DFT results

According to r2SCAN, the AlMnB (010) surface [C2/m] (slab thickness = 5.8 Å) has a density of states within about 0.2 eV of the Fermi level of 0.296 states/eV per atom, a spin polarisation near the Fermi level of -68.11 % and a largest spin moment on one atom of 3.053 μB.
At the vdW-DF-cx level, ScY$_4$Se$_4$ [I4/m] shows a density of states within about 0.2 eV of the Fermi level of 0.734 states/eV per atom.
According to HSE06, a (100) film of MgHfBi (about 11 Å thick ({110} on the underlying tetragonal axes), with Hg for the outermost Mg) has a density of states within about 0.2 eV of the Fermi level of 0.290 states/eV per atom.
According to PBEsol, Al$_4$Ru$_5$Nb [P4/mmm] has a density of states within about 0.2 eV of the Fermi level of 0.610 states/eV per atom.
At the PBEsol level, the PdHfSi (10$\bar{1}$0) surface [P$\bar{6}$2m] (slab thickness = 18.9 Å) shows a density of states within about 0.2 eV of the Fermi level of 0.355 states/eV per atom.
At the HSE06 level, the MoZr$_2$N$_3$ (100) surface [C2/m] (slab thickness = 11.4 Å) shows a density of states within about 0.2 eV of the Fermi level of 0.254 states/eV per atom.
According to r2SCAN, the (11-20) surface of Ru5RhPt2 [P3m1] (4.1 Å film) has a density of states within about 0.2 eV of the Fermi level of 1.569 states/eV per atom.
At the PBEsol level, a (001)-oriented film of Rh$_3$Ti$_2$ (thickness ≈ 8 Å, Ni substituted for the outermost Rh) shows a density of states within about 0.2 eV of the Fermi level of 1.320 states/eV per atom.
According to HSE06, the AuNi$_2$Zr$_2$ (101) surface [P4/mbm] (slab thickness = 10.4 Å) has a density of states within about 0.2 eV of the Fermi level of 0.506 states/eV per atom.
At the HSE06 level, the InZrTe (100) surface [I4/mmm] (slab thickness = 6.0 Å) (remark: doubtful) shows a density of states within about 0.2 eV of the Fermi level of 0.549 states/eV per atom.
At the HSE06 level, the WTa$_{11}$ (010) surface [Cmmm] (slab thickness = 6.9 Å) shows a density of states within about 0.2 eV of the Fermi level of 0.994 states/eV per atom.
According to HSE06, the Ga$_2$NiBa (001) surface [Cmcm] (slab thickness = 7.1 Å) has a density of states within about 0.2 eV of the Fermi level of 0.433 states/eV per atom.
At the optPBE-vdW level, AlSr$_6$Sb$_2$ [P$\bar{6}$2m] shows a density of states within about 0.2 eV of the Fermi level of 0.840 states/eV per atom.
According to N12, the CuAg$_5$ (010) surface [Cm] (slab thickness = 8.5 Å) has a density of states within about 0.2 eV of the Fermi level of 0.279 states/eV per atom.
At the HSEsol+SOC level, the GaPd$_2$Ba (11$\bar{2}$0) surface [R$\bar{3}$m] (slab thickness = 4.4 Å) (remark: doubtful) shows a density of states within about 0.2 eV of the Fermi level of 0.539 states/eV per atom.
According to r2SCAN, the (001) surface of YbNi4As2 [P42/mnm] (3.7 Å film) (remark: doubtful) has a density of states within about 0.2 eV of the Fermi level of 2.315 states/eV per atom.
According to r2SCAN, Ni$_3$Ta [P6$_3$/mmc] has a density of states within about 0.2 eV of the Fermi level of 0.488 states/eV per atom.
According to HSE06, the Pt$_3$Nb$_2$ (001) surface [Immm] (slab thickness = 21.2 Å) has a density of states within about 0.2 eV of the Fermi level of 0.681 states/eV per atom.
According to r2SCAN, TaSn2 [P6222] has a density of states within about 0.2 eV of the Fermi level of 0.477 states/eV per atom.
At the HISS level, Zn$_2$YGe$_2$ [Cmcm] shows a density of states within about 0.2 eV of the Fermi level of 0.220 states/eV per atom.
At the r²SCAN+SOC level, the Pt$_3$Ba (11$\bar{2}$0) surface [R$\bar{3}$m] (slab thickness = 6.8 Å) shows a density of states within about 0.2 eV of the Fermi level of 0.791 states/eV per atom.
At the WC level, the (010) surface of In2PSb [P21/m] (5.5 Å film) shows a density of states within about 0.2 eV of the Fermi level of 0.547 states/eV per atom.
At the HSE06 level, the Al$_2$Zn$_3$Cu$_4$ (10$\bar{1}$0) surface [P$\bar{3}$m1] (slab thickness = 7.2 Å) (remark: doubtful: the cells may differ in a second way, such as a distortion that only some of them made, so their differences needn't come from the stated change) shows a density of states within about 0.2 eV of the Fermi level of 0.224 states/eV per atom.
According to HSE06, NiIrGe$_2$ [Pmc2$_1$] has a density of states within about 0.2 eV of the Fermi level of 0.212 states/eV per atom.